Calculated properties

Crystal & System & Method & Remark & ¹⁷O quadrupolar coupling constant C_Q [MHz] & Quadrupolar asymmetry parameter η$_Q$ \\
\hline
amorphous InGaZnO$_4$ (a-InGaZnO$_4$) & O atom (bonded to 2 Ga and 1 Zn; 2.70 Å from the defect) at an O vacancy holding two H (charge 0; as two H on metals; the missing O was bonded to 2 In and 1 Ga; nearest metals In at 2.0 Å, Ga at 2.0 Å, In at 2.9 Å, Ga at 3.6 Å and Ga at 3.9 Å) & DFT (r2SCAN) & such values missed their lab check; a learned potential made the glass; includes a lasting rearrangement of the glass & 5.27 & 0.73 \\